Calculated properties

Within PBEsol, CuGaF$_{4}$ (copper gallium fluoride) [#65] (at 1 GPa) is found to have a cell volume per atom of 12.3 A^3/atom.
Within SCAN, VPtSi (vanadium platinum silicide) [#216] is found to have a magnetic moment of 0.33 μ_B/atom.